| formula | symmetry | theory | energy of formation [eV per atom] |
|---|---|---|---|
| tetragonal AuPd3Ca8 | P422 | MACE-MPA-0 (machine-learned potential) | -0.55 |
| V4SnC2Se | P-6m2 | PET-MAD-S 1.6 (machine-learned potential) | -0.55 |